Simulation summary

| Crystal | Space group | Method | Remark | Result |
|---|---|---|---|---|
| Li3TbP2 | P-3m1 | DD-r2SCANH | 4f levels left out | calculated band-gap energy 0.88 eV |
| LaOS | Cmce | r2SCAN | - | rigidity modulus 43 GPa; modulus of elasticity 111 GPa |
| antiperovskite Ba3OSn | Pm-3m | Meep, on r2SCAN+rVV10 | - | WGP ER (λ = 193 nm) 3.1 dB; wire-grid transmission for the passed polarisation at 193 nm 16 % |
| DyMn6Sn6 | P6/mmm | r2SCAN | - | rigidity modulus 50 GPa; modulus of elasticity 119 GPa |